{"compound": "clean Cu(111)", "system": "reaction SiH3(NSi2H6) → SiH2(NSi2H6)* + H* at a full inhibitor layer of butanethiol (bound by BuSH → C4H9S* + ½ H2; 6.1 per nm²), less one molecule per cell,, lateral cell area: 1.48 nm²", "method": "rev-vdW-DF2//r2SCAN+rVV10", "remark": "not checked against measurements", "energy change of reaction from isolated reactants to adsorbed products [eV]": 0.34}
{"compound": "TiN(100) (clean surface)", "system": "GaCl3 adsorbed on a full inhibitor layer of butanethiol (bound by BuSH → C4H9S* + ½ H2; 5.6 per nm²), 1.78 nm² surface unit cell, gas-phase pressure of 10 Pa", "method": "transition-state theory on optB88-vdW//r2SCAN+rVV10", "remark": "not checked against measurements; the reference layer relaxed to a lower form; with estimated vibrations", "log10 of the equilibrium site occupancy (fraction of sites) by the intact molecule at 250 °C, neglecting reactions": -8.5}
{"compound": "OH-terminated amorphous HfO2 (6.7 OH nm⁻²)", "system": "GaCl3 adsorbed, 1.19 nm² surface unit cell, gas-phase pressure of 10 Pa", "method": "transition-state theory on optB88-vdW//r2SCAN+rVV10", "remark": "not checked against measurements; includes a surface proton's move; one patch of a glass that a learned potential made", "log10 of the equilibrium site occupancy (fraction of sites) by the intact molecule at 250 °C, neglecting reactions": 0.0}
{"compound": "clean Ru(0001)", "system": "tetrakis(dimethylamido)hafnium adsorbed on a full inhibitor layer of pentanenitrile (bound by BuCN → C5H8N* + ½ H2; 2.5 per nm²), lateral cell area: 1.57 nm²", "method": "r2SCAN+rVV10", "remark": "not checked against measurements", "molecular adsorption energy, E(surface + molecule) − E(surface) − E(molecule) [eV]": -0.87}
{"compound": "bare amorphous Al2O3", "system": "reaction Ru(tmm)(CO)3 → Ru(tmm)(CO)2* + CO (Ru(tmm)(CO)3 = tricarbonyl(trimethylenemethane)ruthenium) at a full inhibitor layer of aniline (bound by aniline → C6H6N* + H*; 2.7 per nm²), less one molecule per cell,, 1.11 nm² cell", "method": "HSE06-D3(BJ)//r2SCAN+rVV10", "remark": "not checked against measurements; an unconfirmed saddle; one patch of a glass that a learned potential made", "transition-state energy relative to the separated reactants [eV]": 1.01, "activation barrier from the adsorbed state [eV]": 2.10, "ΔETS, inhibited minus uninhibited surface, each at its best site [eV]": 1.13}
{"compound": "amorphous MoO3 with 4.1 OH per nm² (a model of molybdenum's native oxide), carrying the product of Ru(dmbd)(CO)3 → Ru(dmbd)(CO)2* + CO", "system": "reaction Ru(dmbd)(CO)2* + H2 → Ru(dmbd)(CO)(H2)* + CO, 1.46 nm² cell", "method": "HSE06-D3(BJ)//r2SCAN+rVV10", "remark": "not checked against measurements; from a constrained structure, not a true saddle; its electronic state is in doubt; one patch of a glass that a learned potential made; the precursor's own reaction is doubtful", "activation barrier from the adsorbed state [eV]": 1.08, "transition-state energy relative to the separated reactants [eV]": 0.84}
{"compound": "disordered RuO2 layer on Ru(0001), with 3.8 OH per nm² (a model of ruthenium's native oxide)", "system": "reaction [C5H7O2]* + Ru(tmm)(CO)3 → [C5H7O2]Ru(tmm)(CO)2* + CO (Ru(tmm)(CO)3 = tricarbonyl(trimethylenemethane)ruthenium) at a full inhibitor layer of acetylacetone (enol) (bound by Hacac + OH* → C5H7O2* + H2O; 2.5 per nm²), less one molecule per cell,, 1.57 nm² surface unit cell, gas-phase pressure of 10 Pa", "method": "transition-state theory on optB88-vdW//r2SCAN+rVV10", "remark": "not checked against measurements; a structure isn't fully relaxed; an upper limit; from a constrained structure, not a true saddle; its electronic state is in doubt; one patch of a glass that a learned potential made; the final products' energy is unknown; the true top may be higher; with estimated vibrations", "log10 of the net turnover frequency in s⁻¹ at 150 °C, neglecting competing reactions": -20.8, "log10 of the net turnover frequency in s⁻¹ at 250 °C, neglecting competing reactions": -17.1, "log10 of the net turnover frequency in s⁻¹ at 350 °C, neglecting competing reactions": -14.5}
{"compound": "amorphous SiO2 with 4.1 OH per nm²", "system": "bis(ethylcyclopentadienyl)ruthenium adsorbed on a full inhibitor layer of phenylphosphonic acid (bound by PhPO3H2 + OH* → PC6H6O3* + H2O; 3.4 per nm²), 1.45 nm² cell", "method": "HSE06-D3(BJ)//r2SCAN+rVV10", "remark": "not checked against measurements; one patch of a glass that a learned potential made; the slab has a lower form", "molecular adsorption energy, E(surface + molecule) − E(surface) − E(molecule) [eV]": -0.76}
{"compound": "clean W(110)", "system": "reaction C4H4N* + H2 → pyrrole + H* at a full inhibitor layer of pyrrole (bound by pyrrole → C4H4N* + ½ H2; 4.7 per nm²), lateral cell area: 1.48 nm²", "method": "r2SCAN+rVV10", "remark": "this method missed its lab check on layers' densities and losses; a barrierless path may exist; a lower path may exist; the saddle may be that of another motion", "activation barrier from the adsorbed state [eV]": 1.04, "transition-state energy relative to the separated reactants [eV]": 0.78}
{"compound": "bare Mo(110)", "system": "AlCl3 adsorbed on a full inhibitor layer of (dimethylamino)trimethylsilane (bound by SiMe3(NMe2) → SiC5H14N* + ½ H2; 2.0 per nm²), less one molecule per cell,, 1.54 nm² cell", "method": "transition-state theory on r2SCAN+rVV10", "remark": "not checked against measurements; with estimated vibrations", "Ea(molecular desorption, 250 °C) in the Arrhenius rate law [eV]": 3.03, "base-10 logarithm of the Arrhenius A factor for non-dissociative desorption in s⁻¹ at 250 °C": 16.9, "log10(k_des/s⁻¹) for molecular desorption at 150 °C": -19.2, "log10(k_des/s⁻¹) for molecular desorption at 250 °C": -12.3, "log10(k_des/s⁻¹) for molecular desorption at 350 °C": -7.6}
{"compound": "amorphous Ta2O5 with 4.7 OH per nm², carrying the product of O-H* + Ru(acac)3 → O-Ru(acac)2* + Hacac", "system": "H2 adsorbed, lateral cell area: 1.27 nm²", "method": "r2SCAN+rVV10", "remark": "not checked against measurements; a structure isn't fully relaxed; one patch of a glass that a learned potential made; the slab has a lower form", "molecular adsorption energy, E(surface + molecule) − E(surface) − E(molecule) [eV]": -0.74}
{"compound": "distorted cubic TaN(100), bare", "system": "reaction Ta(NMe2)5 → Ta(NMe2)4* + NMe2* (Ta(NMe2)5 = pentakis(dimethylamido)tantalum) at a full inhibitor layer of bis(dimethylamino)dimethylsilane (bound by SiMe2(NMe2)2 → SiC4H12N* + C2H6N*; 1.3 per nm²), less one molecule per cell,, 1.54 nm² surface unit cell, gas-phase pressure of 10 Pa", "method": "transition-state theory on r2SCAN+rVV10", "remark": "not checked against measurements; from a constrained structure, not a true saddle; the ideal slab's distortion is peculiar to this cell; with estimated vibrations", "activation energy for reaction out of the adsorbed state from the Arrhenius equation at 250 °C [eV]": 0.07, "log10(ν / s⁻¹) of the reaction out of the adsorbed state at 250 °C": 13.1, "log10 of the surface reaction rate constant relative to the adsorbed state, k in s⁻¹, T = 250 °C": 12.4, "decadic logarithm of the reverse reaction rate constant, k in s⁻¹, at 250 °C": 10.9}
{"compound": "amorphous Si3N4 with 4.3 NH2 and 4.3 NH per nm², carrying the product of N-H* + CoCp2 → N-Co(C5H5)* + CpH", "system": "reaction Co(C5H5)* + H2 → CoH* + CpH, 1.16 nm² surface unit cell, gas-phase pressure of 10 Pa", "method": "transition-state theory on r2SCAN+rVV10", "remark": "not checked against measurements; its edge-sharing tetrahedra may be unusually reactive; one patch of a glass that a learned potential made; the precursor's own reaction is doubtful; the reference surface relaxed to a lower form; the slab has a lower form", "decadic logarithm of the reverse reaction rate constant, k in s⁻¹, at 250 °C": 12.9, "Arrhenius-form activation energy for release of the gaseous product from the surface at 250 °C [eV]": 1.05, "log₁₀ of the Arrhenius prefactor for desorption of the gaseous reaction product, in s⁻¹, at 250 °C": 17.3, "log10 of the rate coefficient for desorption of the gaseous product in s⁻¹ at 250 °C": 7.1, "base-10 logarithm of the reactive sticking coefficient, 250 °C": -12.0}
{"compound": "Si(100)-(2×1) with one Si–NH2 and one Si–H per dimer and all Si–NH2 sites along the same edge of the row", "system": "reaction N-H* + MoOCl4 → N-MoOCl3* + HCl, lateral cell area: 1.18 nm²", "method": "HSE06-D3(BJ)//r2SCAN+rVV10", "remark": "r2SCAN+rVV10 missed its lab check on barriers; the path was followed in a higher electronic state", "transition-state energy relative to the separated reactants [eV]": -0.82}
{"compound": "Ru(0001) capped with a disordered RuO2 layer bearing 3.8 OH/nm² (ruthenium native-oxide model) vs. amorphous SiO2 with 4.1 OH/nm²", "system": "initial uptake of pentakis(dimethylamido)tantalum with no inhibitor, precursor gas at 10 Pa", "method": "transition-state theory on optB88-vdW//r2SCAN+rVV10 (no better than guessing on published processes)", "remark": "r2SCAN+rVV10 missed its lab check on sticking probabilities; first steps on ideal surfaces, not a film's selectivity; one patch of a glass that a learned potential made; the slab has a lower form; this approach missed its lab check on selectivity; uptake on oxidised Ru may be too high", "log10 of the uptake rate ratio, surface-oxidized Ru versus SiO2, 150 °C": 0.0, "log10 of the uptake rate ratio, surface-oxidized Ru versus SiO2, 250 °C": 0.0, "log10 of the uptake rate ratio, surface-oxidized Ru versus SiO2, 350 °C": 0.0}